crystal  system  theory  lowest Wiberg bond order from In to ammonia  highest Wiberg bond order from In to ammonia  In–OH Wiberg bond index  In–OH2 Wiberg bond index
[In(NH₃)₃(OH)(H₂O)₂]²⁺(aq)  octahedral, singlet  ωB97M-V/SMD//B3LYP-D4 with no outer waters  0.36  0.37  0.57  0.24
[In(NH₃)₂(OH)(H₂O)₃]²⁺(aq)  distorted octahedral, singlet  ωB97M-V/SMD//B3LYP-D4 with no outer waters  0.37  0.38  0.58  0.26